DFT results

We ran r2SCAN meta-GGA on the (101) surface of Mn2Cu2Sn3 in Pnma and found that its electron work function is 4.54 eV.